Computed values

Within DFT-r2SCAN, the (100) surface of HfAs2 (Pnma) (ending in As over As and Hf) is found to have an outer atoms move out from slab middle (As) of -0.08 Å.
The point defect C_Sb in Cu3Y3Sb4 (I-43d) (in the growth that favours it most) was studied in r2SCAN with HSE06 band edges, where its formation energy with Fermi level at valence band top (charge +1) equals 4.64 eV, its formation energy with Fermi level at valence band top (charge 0) equals 4.62 eV and its formation energy with Fermi level at valence band top (charge -1) equals 4.79 eV.
Within r2SCAN with HSE06 band edges, the point defect N_Se in Zn2SeS (P3m1) (in the growth that favours it most) is found to have a formation energy with Fermi level at valence band top (charge +1) of 3.25 eV, a formation energy with Fermi level at valence band top (charge 0) of 2.62 eV and a formation energy with Fermi level at valence band top (charge -1) of 2.75 eV.
A nearest-neighbor Al_Mg–N_O pair in periclase (magnesium oxide) was studied in DFT-HSE06 (remark: Al_Mg–N_O(+4) may not be converged), where its binding energy (positive if they attract) (Al_Mg(+1) + N_O(+3) → Al_Mg–N_O(+4)) equals -0.60 eV.
N on O's site in rhombohedral LaGaO3 (R-3c) (in the growth that favours it most) was studied in r2SCAN with HSE06 band edges, where its formation energy with Fermi level in mid gap equals 1.97 eV.
A nearest-neighbor In_Cd–In_Cd pair in zinc-blende cadmium telluride was studied in DFT-r2SCAN, where its binding energy (positive if they attract) (In_Cd(+1) + In_Cd(+1) → In_Cd–In_Cd(+2)) equals -0.29 eV.
Within DFT-HSE06, the point defect N_O in kermesite (antimony oxysulfide) (site 2i at 0.07 0.91 0.07) is found to have a transition level above valence band (+3/+2) of 0.23 eV and a transition level below conduction band (+3/+2) of 1.73 eV.
Within DFT-HSE06, the (10-11) face of IrSr4O6 (R-3c) (terminated by O over 2 Sr, from the bulk band edges) is found to have an electron affinity of 1.47 eV.